Calculated properties

Crystal & Symmetry & Method & Electron effective mass for density of states calculations [m_0] & Hole DOS mass [m_0] & Smallest vertical gap to the next band up among states near the conduction band edge [eV] & m*e along the lightest axis [m_0] & Maximum directional electron effective mass [m_0] & Splitting between the spin-up and spin-down conduction band minima [eV] \\
\hline
Cs3I5Na2 & Immm & r2SCAN+rVV10 & 0.33 & 4.45 & 0.34 & 0.32 & 0.36 & 0.00 \\